Relaxed structures from a DFT study of a free-standing 1.02 nm diameter [10-10] nanowire of Ti (P63/mmc); 24 atoms per repeat

They can include metastable forms, forms that only their symmetry keeps from distorting, and reference structures, such as a clean host or a free molecule. Many lattices were held, and may come from another functional.

A wire (24 Ti atoms), relaxed in PBEsol:
24
Lattice="5.0848 0 0 0 20.1 0 0 -10.05 17.4071" pbc="T F F"
Ti 3.497 5.025 5.135
Ti 0.872 3.701 5.359
Ti 0.872 6.35 5.36
Ti 3.518 2.388 5.481
Ti 3.518 7.663 5.481
Ti 2.01 5.025 7.424
Ti 1.84 2.244 7.497
Ti 1.84 7.807 7.497
Ti 4.444 3.719 7.562
Ti 4.444 6.33 7.562
Ti 4.248 1.06 7.714
Ti 4.249 8.991 7.714
Ti 0.836 1.059 9.693
Ti 0.836 8.99 9.694
Ti 0.641 3.72 9.845
Ti 0.641 6.33 9.845
Ti 3.245 2.243 9.91
Ti 3.245 7.807 9.91
Ti 3.075 5.025 9.983
Ti 1.567 2.387 11.926
Ti 1.567 7.663 11.926
Ti 4.213 3.701 12.048
Ti 4.213 6.349 12.047
Ti 1.588 5.025 12.272

A wire (24 Ti atoms), relaxed in r2SCAN:
24
Lattice="5.0848 0 0 0 20.1 0 0 -10.05 17.4071" pbc="T F F"
Ti 3.502 5.025 5.106
Ti 0.871 3.677 5.33
Ti 0.872 6.374 5.33
Ti 3.549 2.301 5.425
Ti 3.549 7.749 5.425
Ti 1.97 5.025 7.416
Ti 1.835 2.183 7.474
Ti 4.402 3.683 7.549
Ti 4.402 6.367 7.549
Ti 1.835 7.867 7.475
Ti 4.237 0.98 7.713
Ti 4.237 9.069 7.714
Ti 0.848 0.981 9.693
Ti 0.848 9.07 9.694
Ti 3.25 2.183 9.933
Ti 0.683 3.683 9.859
Ti 0.683 6.367 9.859
Ti 3.25 7.867 9.933
Ti 3.115 5.025 9.991
Ti 1.536 2.301 11.982
Ti 1.536 7.749 11.982
Ti 4.213 3.676 12.077
Ti 4.213 6.373 12.077
Ti 1.583 5.025 12.301

A wire (24 Ti atoms), relaxed in r2SCAN:
24
Lattice="5.0848 0 0 0 20.1 0 0 -10.05 17.4071" pbc="T F F"
Ti 0.833 6.335 5.231
Ti 3.505 2.224 5.345
Ti 0.841 3.658 5.26
Ti 3.406 5.036 5.259
Ti 3.534 7.864 5.352
Ti 1.775 5.03 7.443
Ti 1.759 7.857 7.435
Ti 1.765 2.19 7.458
Ti 4.314 3.6 7.525
Ti 4.312 6.492 7.52
Ti 4.14 0.897 7.727
Ti 4.107 9.192 7.751
Ti 0.978 0.858 9.656
Ti 0.944 9.153 9.68
Ti 0.773 3.558 9.887
Ti 0.771 6.45 9.882
Ti 3.319 7.86 9.949
Ti 3.326 2.193 9.972
Ti 3.31 5.02 9.964
Ti 1.551 2.186 12.055
Ti 1.679 5.014 12.148
Ti 4.244 6.392 12.147
Ti 1.58 7.826 12.062
Ti 4.251 3.715 12.176
